{"formula": "Hf2P4Pd4Ti", "sg": "Pm", "xc": "r2SCAN meta-GGA", "bulk modulus [GPa]": 155}
{"formula": "Ca2AlRhO6", "sg": "P21/c", "xc": "r2SCAN meta-GGA", "Rh magnetic moment [Bohr magnetons]": 0.84}
{"formula": "BaCuAlSi2", "sg": "I-4m2", "xc": "r2SCAN meta-GGA", "V/N [Å³ per atom]": 19.9}
{"formula": "BCCo2La", "sg": "Cmcm", "xc": "r2SCAN meta-GGA", "principal component of the electric field gradient at the lanthanum site [×10²¹ V/m²]": -14.4, "quadrupole asymmetry parameter for lanthanum": 0.47, "size of the La NMR quadrupolar coupling C_Q [MHz]": 71.7, "highest-frequency La NQR line [MHz]": 15.0, "principal component of the electric field gradient at the cobalt site [×10²¹ V/m²]": 2.66, "quadrupole asymmetry parameter for cobalt": 0.53}
{"formula": "AlBaCa", "sg": "I4mm", "xc": "r2SCAN meta-GGA", "magnetization M [Bohr magnetons per atom]": 0.00}
{"formula": "PuSSe", "sg": "P21/c", "xc": "HSE06 hybrid DFT", "calculated electronic band gap [eV]": 0.00}
{"formula": "Ga12Ni6Sr", "sg": "R-3m", "xc": "r2SCAN meta-GGA", "V/N [Å³ per atom]": 15.2}
{"formula": "Au7Pt5Sr", "sg": "Imm2", "xc": "r2SCAN meta-GGA", "5d-projected electron count per Pt site in the occupied bands": 9.1, "normalized first moment of the occupied Pt 5d projected density of states about E_F [eV]": -2.92, "5d-projected electron count per Au site in the occupied bands": 9.7, "normalized first moment of the occupied Au 5d projected density of states about E_F [eV]": -4.09}
{"formula": "MnMoP", "sg": "Pnma", "xc": "r2SCAN meta-GGA", "4d-projected electron count per Mo site in the occupied bands": 5.5, "normalized first moment of the occupied Mo 4d projected density of states about E_F [eV]": -3.11, "3d-projected electron count per Mn site in the occupied bands": 5.8, "normalized first moment of the occupied Mn 3d projected density of states about E_F [eV]": -2.58, "3p-projected electron count per P site in the occupied bands": 3.6, "normalized first moment of the occupied P 3p projected density of states about E_F [eV]": -5.66}
{"formula": "La2Pd4ZnSb3", "sg": "P-4m2", "xc": "r2SCAN meta-GGA", "imaginary part of the interband dielectric function at 0.5 eV": 75, "imaginary part of the interband dielectric function at 0.75 eV": 34, "imaginary part of the interband dielectric function at 1 eV": 19, "imaginary part of the interband dielectric function at 1.25 eV": 18, "imaginary part of the interband dielectric function at 1.5 eV": 15, "imaginary part of the interband dielectric function at 2 eV": 14}
{"formula": "Au2CNNb4", "sg": "P-3m1", "xc": "r2SCAN meta-GGA", "plasma frequency ω_p [eV]": 4.44, "root-mean-square Fermi velocity [×10⁵ m/s]": 4.72, "λ × ρ_0 [×10⁻¹⁶ Ω m²]": 12.5, "lowest free-carrier plasma energy [eV]": 3.82, "largest intraband plasma frequency [eV]": 4.72, "ρ × λ (best axis) [×10⁻¹⁶ Ω m²]": 10.7}
{"formula": "CTa3Zn3", "sg": "Fd-3m", "xc": "r2SCAN meta-GGA", "5d-projected electron count per Ta site in the occupied bands": 4.2, "normalized first moment of the occupied Ta 5d projected density of states about E_F [eV]": -2.77, "3d-projected electron count per Zn site in the occupied bands": 9.9, "normalized first moment of the occupied Zn 3d projected density of states about E_F [eV]": -7.61, "2p-projected electron count per C site in the occupied bands": 3.3, "normalized first moment of the occupied C 2p projected density of states about E_F [eV]": -4.80}